Computed values

ordered Hf$_{0.5}$Zr$_{0.5}$O$_2$ (Pc), (Ti$_\text{Hf}$–Sc$_\text{Hf}$) defect complex, polar orthorhombic phase, Hf and Zr in alternate (001) planes, charge 0, spin 1/2, about C1 symmetry, nucleus: Zr with 7 O at 2.03 to 2.26 Å, 3.16 Å from the atom with the most spin | HSE06 (remark: not checked against measurements; a lower, rearranged state exists) | quadrupole interaction constant eQV_zz/h for zirconium-91 -35.9 MHz | quadrupolar asymmetry parameter η$_Q$ 0.69
H$_3$O⁺-mediated W–O bond hydrolysis in WO$_2$(OH)–OWO$_2$OH (WO$_3$ cluster model) in aqueous solution, 1 additional explicit water molecule(s), etchant 1 mol/L, hydrolysis pathway | LC-ωPBE-D3(BJ)/SMD//B3LYP-D4 (remark: this method missed its lab check; the change with temperature is unreliable; rough, as its top isn't a saddle; the metal has fewer neighbors than in many solids, so may react far more easily than its film; the metal may hold too few waters; with so few waters the barrier may be far off; ωB97M-V's barriers on metals are below measured ones; forms with a further bridge, which can be much lower, were left out) | log10 of the reaction rate per bond in 1/s from the Eyring equation at 80 °C with 1 M etchant 4.5 | log10 of the reaction rate per bond in 1/s from the Eyring equation at 160 °C with 1 M etchant 4.4
amorphous In-Zn mixed oxide with a molar In-to-Zn ratio of 1:3, O atom (neighbours Zn at 1.84 Å (which has 4 O), Zn at 1.84 Å (4 O), In at 2.11 Å (4 O); H at 2.26 Å; 2.26 Å from the defect) at an O vacancy with one H 4.1 Å away (charge -1; as H on metal; the missing O was bonded to 1 In and 3 Zn; the metals nearest to the vacant site are In at 1.4 Å, Zn at 1.8 Å, Zn at 2.1 Å, Zn at 2.7 Å and Zn at 3.3 Å) | HSE06 ΔSCF on r2SCAN geometries (remark: not checked against measurements; a learned potential made the glass; it may ionize in a larger cell; metals trap two of the electrons, and in HSE06 such forms are almost never as stable as charge +1; without the cell's charged background, about 0.2 eV higher per unit of positive charge) | O 1s chemical shift in binding energy, referenced to the average of all O sites in the defect-free film -1.26 eV
H$_3$O⁺-mediated Ge–Si bond hydrolysis in GeH(SiH$_3$)$_2$–SiH$_3$ (SiGe cluster model) in aqueous solution, direct reaction in 1 M etchant without forming an adduct, 3 extra explicit solvent waters | ωB97M-V/C-PCM//B3LYP-D4 (remark: this method missed its lab check) | ΔG of the reactant complex vs. separated reactants (25 °C) 46.0 kJ mol⁻¹ | relative Gibbs energy of the TS at 25 °C (Ge-O formation, Ge-Si cleavage and 2 H transfers, separated reactants = 0) 207.9 kJ mol⁻¹ | relative free energy of the product complex (PC) at 25 °C, with the sum of the isolated reactants set to zero 48.4 kJ mol⁻¹
hydroxylated α-Al$_2$O$_3$(0001) slab carrying 15.3 bridging OH groups per square nanometer of surface, C atom (in a molecule with no bond to the surface; bonded to 2 N) of intact adsorbed 1,3-dimethylimidazol-2-ylidene, adsorbed at an areal density of 0.73/nm² | r2SCAN+rVV10 | C-N bond distance 1.36 Å | Δz above the uppermost heavy atom of the adsorbate-free surface 2.7 Å
AuAl$_2$ (Fm$\bar{3}$m), suspended 1.16 nm diameter [110]-oriented nanowire, 25 atoms per unit cell, composition Al$_{16}$Au$_9$, T = 300 K, transport along the wire axis | PBEsol + non-self-consistent spin-orbit coupling on rescaled r2SCAN geometries (remark: not checked against measurements) | Sharvin conductance 5.43 G₀ | ballistic conductance normalised to cross-sectional area 0.397 ×10¹⁵ S/m² | conductance per unit cross section relative to bulk in the ballistic limit 0.596 | electrical conductivity normalized to the bulk value for the same constant relaxation time 0.282
gaseous HfH(NMe2)2, name: bis(dimethylamido)hydridohafnium | G0W0@ωB97X-D3(BJ)//ωB97X-D3(BJ) (remark: not checked against measurements) | ionisation energy of occupied level 13, counted from the highest, degenerate levels grouped 20.0 eV | ionisation energy of occupied level 14, counted from the highest, degenerate levels grouped 23.0 eV | ionisation energy of occupied level 15, counted from the highest, degenerate levels grouped 27.2 eV | ionisation energy of occupied level 16, counted from the highest, degenerate levels grouped 39.1 eV
amorphous Ga-Zn mixed oxide with a molar Ga-to-Zn ratio of 1:2, O atom (bonded to 1 Ga and 2 Zn; 3.22 Å from the defect) at an O vacancy holding one H (charge -1; as H on metal; the missing O was bonded to 1 Ga and 3 Zn; nearest metals Zn at 1.8 Å, Zn at 1.9 Å, Ga at 2.3 Å, Zn at 2.4 Å and Zn at 3.3 Å) | r2SCAN (remark: not checked against measurements; a learned potential made the glass; metals trap two of the electrons, and in HSE06 such forms are almost never as stable as charge +1; includes a lasting rearrangement of the glass; without the cell's charged background, about 0.2 eV higher per unit of positive charge; with the core hole its sign may differ) | initial-state O 1s core-level binding energy shift relative to the O average in the defect-free film -0.18 eV | initial-state chemical shift of the O 1s XPS binding energy from the same atom's defect-free value -0.10 eV
one adsorbed Na atom on an Cu(110) substrate | transition-state theory on r2SCAN+rVV10 (remark: this method missed its lab check on barriers; the prefactor is assumed, and may be tenfold off) | per-path rate constant for adatom exchange with a surface atom at 25 °C 0.085 s⁻¹ | per-path rate constant for adatom exchange with a surface atom at 100 °C 39 s⁻¹ | per-path rate constant for adatom exchange with a surface atom at 250 °C 43000 s⁻¹ | per-path rate constant for adatom exchange with a surface atom at 400 °C 2.1e+06 s⁻¹
gaseous SiBr(NMe2), name: bromo(dimethylamido)silicon | binary-encounter-Bethe (BEB) theory on G0W0 levels//ωB97X-D3(BJ) (remark: not checked against measurements) | electron energy at the peak of the ionisation cross section 65 eV
α-cristobalite SiO2(101) with 4.9 single silanols per nm², band of the bend of OH bonded to Hf and Si (mixed with the Si-O stretch of OH bonded to Si; bend of OH bonded to Si; the higher in wavenumber of 2 such; 2 modes per cell) at the reacting site before the step Hf-O-H* + ZrCl4 → Hf-O-ZrCl3* + HCl (earlier: HfCl4 binds at O-H and loses Cl as HCl, then H2O replaces the grafted group's Cl with OH, releasing HCl (three times)), 1.6 nm² cell | rev-vdW-DF2 (remark: such values missed their lab check in r2SCAN+rVV10) | ω$_{harm}$ (intensity-weighted mean) 980 cm-1
a-In–Ga–Zn–O with cation ratio In:Ga:Zn = 2:1:2, In atom (bonded to 5 O; to 6 O without the defect; 2.71 Å from the defect) at an O vacancy (charge +2; the missing O was bonded to 2 In, 1 Ga and 1 Zn; nearest metals Ga at 2.1 Å, Zn at 2.4 Å, In at 2.4 Å, In at 2.7 Å and Ga at 3.0 Å) | r2SCAN (remark: such values missed their lab check, which had only other elements; a learned potential made the glass; includes a lasting rearrangement of the glass) | ¹¹⁵In C_Q -212 MHz | η$_Q$ 0.34
bare Mo(110), band of the bend of SiH bonded to four Mo (the higher in wavenumber of 2 such; one mode per cell) at the reacting site after the step SiH3* → SiH2* + H* (earlier: SiH4 dissociates at its bond to H), 1.1 nm² cell | r2SCAN+rVV10 (remark: such values missed their lab check in r2SCAN+rVV10; the product may have lower forms) | harmonic frequency 599 cm-1 | ν̃_harm with H replaced by ²H 440 cm-1
F on N's site with added H near the interface of SiO2 on the polar faces of GaN, distance from interface 1 3.2 Å, within GaN, (0001) Ga-face in contact with SiO$_2$ | r2SCAN (remark: one site in one model; one charge is only metastable; its depth differs with its charge; the same calculation in HSE06 missed its lab check) | E$_t$ − E$_v$ (+2/+1), GaN -0.39 eV
bare WC(0001), ending in W, ordered monolayer of the amine C8H19N (R-NH2 → RNH2*, R = octyl), packing density 4.55 molecules/nm², 1 per supercell | rev-vdW-DF2 (remark: this kind of calculation missed its lab check) | SAM thickness (uncoated surface's top atom to molecules' top atom, H atoms excluded) 10.8 Å
Al(CH$_3$)$_2$Cl adsorbed on the Al-terminated RuAl(100) surface pre-covered by 5.6 Cl nm⁻², simulation cell of 1.07 nm² in the surface plane | r2SCAN+rVV10//rev-vdW-DF2 (remark: the same calculation in rev-vdW-DF2 missed its lab check on clean surfaces; the search may have missed a lower arrangement of the layer) | adsorbate binding energy (negative = attractive) -2.08 eV | change in E$_{ads}$ with respect to the pristine surface (positive = less strongly bound) -0.13 eV
YAl (Cmcm), antisite mixing between the sublattices, degree of long-range order η = 0.75, 1 for perfect order, 0 for a random alloy | LDA on PBEsol geometries (remark: even the perfect host changes shape in PBEsol, so it may not keep this structure; the lattice partly rebuilt itself on relaxing; a cell changed shape, which a film might not allow) | electronic density of states at the Fermi energy, N(E$_F$) 0.93 states/(eV atom) | total energy per atom referenced to the perfect lattice 0.089 eV/atom
LiNbO$_3$ (R3c), (10$\bar{1}$1) surface plane, LiNbO3-type structure, 16.9 Å slab, relaxed in the 1×1 cell, a corrugated cut whose sides interlock by 0.60 Å, with O outermost on both sides, on one of the slab's two faces, for the outermost O atom | r2SCAN (remark: may depend on the slab's thickness; the slab may have begun to change phase, so it may depend on the thickness) | surface-normal shift from the bulk lattice site (positive toward the vacuum, lower of 2 different values) -0.50 Å | outward displacement from the bulk site, higher of its 2 distinct values 0.14 Å | in-plane displacement from the bulk position, smallest of 2 distinct values 1.52 Å | lateral relaxation from the bulk lattice site (higher of 2 distinct values) 1.87 Å | net Bader charge, the lower of its 2 different values -1.19 e | Bader charge (higher of 2 distinct values) -0.92 e
an O vacancy with added H near the interface of amorphous HfO2 on amorphous SiO2 (model 2), 1.0 Å into the amorphous HfO2 from interface 1 | TASK (remark: one site in one model; a metastable level in HSE06; the passivant doesn't stay bonded at the defect; its depth differs with its charge; the same calculation in HSE06 missed its lab check) | Fermi level above the amorphous HfO$_2$ VBM at which charge states +2 and +1 have equal formation energy 1.01 eV
bare monoclinic HfO2(-111), surface Hf atom (bonded to 6 O, and to F of the adsorbate; 1.2 Å below the adsorbate-free surface's top heavy atom) beside intact adsorbed hexafluorobutadiene, coverage 0.76 per nm² | r2SCAN on r2SCAN+rVV10 geometries (remark: at best metastable, as a reacted form is lower) | Bader charge on Hf in the ground state 2.66 e | Bader charge of Hf with the core hole (hole charge included) 2.79 e
gaseous SF2Br, name: bromodifluorosulfur | binary-encounter-Bethe (BEB) theory on G0W0 levels//ωB97X-D3(BJ) (remark: this method missed its lab check) | maximum total ionisation cross section by electron impact 9.28 Å²
a-In–Ga–Zn–O with cation ratio In:Ga:Zn = 2:3:1, O atom (neighbours Ga at 1.82 Å (which has 4 O), Ga at 1.84 Å (4 O), Zn at 2.09 Å (5 O)), non-defective cell, melt-quench realization 5 | r2SCAN ΔSCF (remark: not checked against measurements; a learned potential made the glass) | O 1s chemical shift in binding energy, referenced to the average of all O sites in the defect-free film 0.12 eV
aqueous conversion of [Cd(C3H3O4)(H2O)5]⁺ (octahedral, singlet, ligand bound by 1 carboxyl O, protonated at carboxyl O) to [Cd(C3H3O4)(H2O)6]⁺ (pentagonal bipyramidal, singlet, ligand bound by 1 carboxyl O, protonated at carboxyl O), balanced by liquid water; ligand, in any protonation state: malonate | r2SCAN-D4/SMD//B3LYP-D4 with no outer waters (remark: not checked against measurements) | standard Gibbs energy change at 25 °C 18.4 kJ mol⁻¹
GaSb (F-43m) at a substitutional Cd doping level of 5.5×10²⁰ cm⁻³ (Ga-site dopant fraction x = 3.12%), ordered doping with neutral centers, lattice parameters constrained to undoped r2SCAN+rVV10 values, excluding spin-orbit coupling | r2SCAN (remark: not checked against measurements) | E$_V$ − E$_F$ (undoped host with the same number of holes in jellium) 0.253 eV